Calculations on Ca3HfTi2Ir3Ga3 in Imm2 with TM (remark: doubtful) yield a m_e* of 1.01 m0.
With GGA-PBEsol, we obtain for orthorhombic Mg₂Pb₃Se₃Te₂ in Imm2 a m_e* of 0.19 m0.